Simulation summary

Rb2SnH4 (rubidium tin hydride) in #11 | HSE | calculated energy band gap: 2.79 eV